DFT results

Crystal & Symmetry & System & Theory & Remark & Result & experimental value \\
\hline
MnW$_2$Ti & F-43m, #216 & - & DFT (r2SCAN) & - & density of states within about 0.2 eV of the Fermi level 0.643 states/eV per atom; mean Fermi velocity 4.385 10⁵ m/s; shear modulus (Hill average) 100.4 GPa; Young's modulus (Hill average) 265.8 GPa; elastic constant C11 430.1 GPa; elastic constant C12 162.8 GPa & - \\
Pt$_3$CaP & I4mm, #107 & - & rev-vdW-DF2 & - & density of states within about 0.2 eV of the Fermi level 0.595 states/eV per atom & - \\
Ru$_3$Ta$_5$ (110) & P4/mmm, #123 & t$_{film}$ = 6.7 Å & DFT (PBEsol) & - & work function 4.51 eV & - \\
SnZn$_2$GeP$_4$ & I-4, #82 & Cu substitutional on Zn (site 2 of 2), 6.25% Cu substitution & mBEEF & - & computed widest gap near the Fermi level 1.434 eV; computed gap between filled and empty levels 0.000 eV & - \\
ZrTaCSn & P-3m1, #164 & N substitutional on C (next to 6 Zr), 1 out of 8 & DFT (PBEsol) & - & density of states within about 0.4 eV of the Fermi level 0.402 states/eV per atom & - \\
Rh$_3$ScB$_4$ & P6$_3$/m, #176 & neutral Sc vacancy, 32-atom cell, chemical potentials of the pure elements & r2SCAN+SOC & doubtful: it includes the strain energy of another functional's geometry & defect formation energy 4.55 eV & - \\
LiCaUF8 & No. 82 & O_F center (3-fold site), x_O = 6.25% & DFT (PBEsol) & - & net spin moment of the cell 1 μB; largest spin moment on one atom 0.829 μB & - \\
Au$_5$Ta (110) & C2/m, #12 & t$_{film}$ = 8.3 Å & r2SCAN+D3(BJ)-ATM & - & density of states within about 0.2 eV of the Fermi level 0.480 states/eV per atom & - \\
Au5Cu4Ga2 & C2/m & (100) surface, 4.3 Å film & DFT (r2SCAN) & doubtful & density of states within about 0.2 eV of the Fermi level 0.270 states/eV per atom & - \\
LaRh2SbAs & P4/nmm & (100) surface, 8.8 Å film & hybrid DFT (HSE06) & - & computed band gap 0.00 eV & - \\
lithium niobite (NbLiO$_2$) & - & Mn substitutional on Li, 5.56% Mn substitution & PBEsol+DMFT & - & largest lasting moment of a d shell in the paramagnet 4.783 μB; largest instantaneous moment of a d shell 4.806 μB & - \\
Ni5SnGe & P4/mmm & - & DFT (r2SCAN) & doubtful: the average over energy may be far from the value at the Fermi level itself, and can even change the other way & density of states within about 0.4 eV of the Fermi level 0.441 states/eV per atom & - \\
ZnAg$_3$La$_4$ & P4/mmm, #123 & In substitutional on Zn, 1 out of 4 & DFT (PBEsol) & - & density of states within about 0.4 eV of the Fermi level 1.012 states/eV per atom & - \\
V6PdAl & Pm-3 & neutral Pd vacancy, 32-atom cell, from the pure elements & vdW-DF2 & doubtful: it includes the strain energy of another functional's geometry & defect formation energy 2.26 eV & - \\
InGeS3 & - & sheet & r2SCAN+SOC & - & ionization potential 6.60 eV & - \\
Al$_3$In$_2$RhY$_3$ (10-10) & P-62m, #189 & t$_{film}$ = 12.3 Å & r2SCAN+SOC & - & work function 3.51 eV & - \\
Zn$_3$Ti (0001) & P6$_3$/mmc, #194 & t$_{film}$ = 6.4 Å & hybrid DFT (HSE06) & doubtful: it includes the strain energy of another functional's geometry & surface energy 1.52 J/m² & - \\
BiSb$_3$Se$_4$Te$_2$ & - & 2D slab & DFT (PBEsol) & - & electron affinity 4.72 eV & - \\
V$_2$Ta$_3$C$_5$ (110) & I4/mmm, #139 & t$_{film}$ = 6.5 Å & DFT (r2SCAN) & - & mean distance to the nearest neighbour 2.088 Å; distance between the film's outermost nuclei 4.546 Å; shortest distance between two atoms 1.964 Å & - \\
ordered GaSe$_{0.75}$S$_{0.25}$ & Pmc2$_1$, #26 & 2D slab, 2 layers thick & DFT-LDA & doubtful & electron affinity 4.35 eV & - \\
B-Ta$_2$O$_5$ (001) & - & t$_{film}$ = 8.0 Å & hybrid DFT (HSE06) & - & electron affinity 5.08 eV & Ta2O5 (phase not stated): electron affinity 3.3 eV \\
InPt$_9$Ti$_2$ & P4/mmm, #123 & neutral Ti vacancy, 24-atom cell, chemical potentials of the pure elements & OFR2 & doubtful: it includes the strain energy of another functional's geometry & defect formation energy 4.46 eV & - \\
cotunnite-type MnF$_2$ & Pnma, #62 & - & hybrid DFT (HSE06) & not the ground state & computed widest gap near the Fermi level 4.746 eV; computed gap between filled and empty levels 4.746 eV; largest spin moment on one atom 4.667 μB & MnF2 (rutile, P42/mnm): band gap 9.0 eV, ordered moment 5 μB (for Mn) \\
orthorhombic CaGeO$_3$ perovskite (001) & - & t$_{film}$ = 7.9 Å & hybrid DFT (HSE06) & doubtful: it includes the strain energy of another functional's geometry & surface energy 1.18 J/m² & - \\